- free-standing Hf0.5Zr0.5O2 slab (parent phase: polar orthorhombic Pca21, orientation: (111), cation layers: 3), polarization along the c axis, alternating Hf/Zr layers, coverage of 4 H2O per 45 Å² on each surface: r²SCAN+rVV10 (remark: not checked against measurements) average M–(μ_2-OH) bond length at the P+ surface 2.21 Å, mean q_Bader of OH bound to 2 cations (P+ surface) -0.71 e, average M–(μ_3-OH) bond length at the P+ surface 2.29 Å, mean q_Bader of OH bound to 3 cations (P+ surface) -0.71 e, mean bond distance of H2O with 1 neighboring cation at the surface with positive polarization charge 2.39 Å, mean atoms-in-molecules (AIM) charge of H2O linked to 1 cation on the positively poled face -0.02 e
- SiH2Cl2(ad) → SiH2Cl(ad) + Cl(ad) on Ni/Si-terminated NiSi(111) precovered with 2.6 × 10¹⁴ Si atoms/cm², cell cross-section 1.16 nm^2: harmonic transition-state theory on r²SCAN+rVV10//rev-vdW-DF2 (remark: the same calculation in rev-vdW-DF2 missed its lab check on clean surfaces' barriers) log10(kf/s⁻¹) at 200 °C 2.2, log10(kf/s⁻¹) at 300 °C 3.9, log10(kf/s⁻¹) at 400 °C 5.1, common logarithm of the rate constant of the back reaction in s⁻¹ per site, at 300 °C and unit coverages -3.1, base-10 logarithm of the reactive sticking coefficient at 300 °C -8.6
- •N≡Ga3 center near the SiO2 interface with polar GaN surfaces, 1.0 Å inside GaN from interface 2, SiO2/GaN on the (000-1) N face: TASK (remark: one site in one model; shallow levels aren't counted) stable charge state at the VBM of GaN 0.00 e, lowest-energy charge state with the Fermi level at the GaN CBM -1 e
- free-standing HfO2 slab (parent phase: polar orthorhombic Pca21, orientation: (101), cation layers: 8), polar axis along c, 1×2 cell, F⁻ adsorption on the positive face and F-for-O substitution on the negative face, 1 of each per 73 Å² cell: LDA on r²SCAN+rVV10 geometries (remark: not checked against measurements; includes the effect of the field from its faces' net charge) slab excess energy over the bulk crystal and isolated HF and H2O at 0 K, divided by the combined area of both faces 1.687 J/m2, E_rel w.r.t. bulk monoclinic P21/c, HF(g) and H2O(g) at 0 K 527.7 meV per cation, reaction energy per pair of surface charges added to the bare film, consuming HF and releasing H2O (negative = favorable) -4.714 eV